Calculated properties

Q: What does DD-RSH-CAM give for the point defect P_Mo in 2H-molybdenum diselenide?
A: The distance between P and its nearest neighbor Se in the +1 charge state is 2.37 Å, the P dopant offset from the lattice site at q = +1 is 0.81 Å, the distance between P and its nearest neighbor Se in the 0 charge state is 2.36 Å, the P dopant offset from the lattice site at q = 0 is 0.80 Å, the distance between P and its nearest neighbor Se in the -1 charge state is 2.36 Å and the P dopant offset from the lattice site at q = -1 is 0.78 Å.

Task: estimate the DFT-HSE06 result for the point defect P_Cd in wurtzite cadmium selenide.
Answer: distance between P and its nearest neighbor Se in the +3 charge state 2.24 Å, P dopant offset from the lattice site at q = +3 0.01 Å, distance between P and its nearest neighbor Se in the +1 charge state 2.31 Å and P dopant offset from the lattice site at q = +1 1.61 Å

Q: What does DD-RSH-CAM give for the point defect P_i in zinc-blende ZnSe [F-43m, #216]?
A: The distance between P and its nearest neighbor Se in the +3 charge state is 2.29 Å, the distance between P and its nearest neighbor Zn in the +1 charge state is 2.26 Å, the distance between P and its nearest neighbor Se in the 0 charge state is 2.20 Å and the distance between P and its nearest neighbor Se in the -1 charge state is 2.25 Å.

Q: What does r²SCAN+rVV10 give for interstitial P in cristobalite-like GeSe2 [I-42d] (remark: this charge state isn't settled)?
A: The distance between P and its nearest neighbor Se in the -2 charge state is 2.19 Å.